formula, space group, method, 5p-projected electron count per Sn site in the occupied bands, "tin 5p band centre (filled states only, Fermi level at zero) [eV]", 3p-projected electron count per Si site in the occupied bands, "silicon 3p band centre (filled states only, Fermi level at zero) [eV]"
ordered BaRhSn0.5Si0.5, P4mm, r²SCAN+rVV10, 3.2, -2.60, 3.0, -3.06